Compound  System  Theory  Remark  Result
junction of (110)-oriented bcc Nb with (111)-oriented fcc Ir  listed bottom to top, common cell with 5:6 surface unit cells, peak strain 0.6%, successive crystals' close-packed directions rotated 19°  r²SCAN  an idealized interface  net Bader charge per area of the lower Nb 6.2 e/nm²; net Bader charge per area of the upper Ir -6.2 e/nm²
bcc Nb(110) / bcc W(110) junction  layers bottom-up, max. strain 2.1%, close-packed directions parallel  r²SCAN  an idealized interface  net Bader charge per area of the lower Nb 3.3 e/nm²; net Bader charge per area of the upper W -3.3 e/nm²